clean (110) surface of tungsten, reaction SiH2(NEt2)2 → SiH(NEt2)2* + H* (SiH2(NEt2)2 = bis(diethylamino)silane) at a full inhibitor layer of aniline (bound by aniline → C6H6N* + ½ H2; 2.7 per nm²), less one molecule per cell,, in-plane cell area 1.48 nm², pressure of the gas 10 Pa by transition-state theory on rev-vdW-DF2//r2SCAN+rVV10 (remark: not checked against measurements; an unconfirmed saddle; with estimated vibrations) → log10 k_r (reverse reaction, k_r in s⁻¹) at 250 °C 12.6, log10 of the fraction of impinging molecules that react at 250 °C 0.0
TiN(100) (clean surface), reaction [C8H17O3P]H* + MoCl5 → [C8H17O3P]MoCl4* + HCl at a full inhibitor layer of octylphosphonic acid (bound by OctPO3H2 → PC8H18O3* + ½ H2; 5.0 per nm²), in-plane cell area 1.78 nm², pressure of the gas 10 Pa by transition-state theory on optB88-vdW//r2SCAN+rVV10 (remark: not checked against measurements; a higher saddle may lie on the way; with estimated vibrations) → log10 k_r (reverse reaction, k_r in s⁻¹) at 400 °C 2.2, log10 of the fraction of impinging molecules that react at 400 °C -10.9
amorphous HfO2 surface bearing 6.7 OH groups per nm², reaction Hf(NEtMe)4 → HfC12H32N4(H)* (in which the surface's O-H bond parts, with what it took from the surface in brackets; Hf(NEtMe)4 = tetrakis(ethylmethylamido)hafnium) at a full inhibitor layer of (dimethylamino)trimethylsilane (bound by SiMe3(NMe2) + H* → SiC3H9* + C2H7N; 2.5 per nm²), in-plane cell area 1.19 nm², pressure of the gas 10 Pa by transition-state theory on optB88-vdW//r2SCAN+rVV10 (remark: not checked against measurements; a product has no bond to the surface, and might desorb; an unconfirmed saddle; one patch of a glass that a learned potential made; with estimated vibrations) → log10 k_r (reverse reaction, k_r in s⁻¹) at 250 °C 12.1
clean (111) surface of copper, reaction Hf(OiPr)4 → C12H27HfO4* + H* (by C-H scission; Hf(OiPr)4 = tetraisopropoxohafnium) at a full inhibitor layer of acetic acid (bound by AcOH → C2H3O2* + ½ H2; 6.7 per nm²), in-plane cell area 1.48 nm², pressure of the gas 10 Pa by transition-state theory on rev-vdW-DF2//r2SCAN+rVV10 (remark: not checked against measurements; a product has no bond to the surface, and might desorb; the inhibitors move aside, over an unknown barrier; with estimated vibrations) → log10 k_r (reverse reaction, k_r in s⁻¹) at 250 °C 4.1
clean (110) surface of molybdenum, reaction HfCp2Me2 → HfC6H8* + C5H5* + CH3* (in which further bonds part too; HfCp2Me2 = bis(cyclopentadienyl)dimethylhafnium), in-plane cell area 1.12 nm², pressure of the gas 10 Pa by transition-state theory on optB88-vdW//r2SCAN+rVV10 (remark: r2SCAN+rVV10 missed its lab check on sticking probabilities; a higher saddle may lie on the way; other bonds change too; the saddle covers only part of the step; with estimated vibrations) → log10 k_r (reverse reaction, k_r in s⁻¹) at 250 °C -1.4, log10 of the fraction of impinging molecules that react at 250 °C 0.0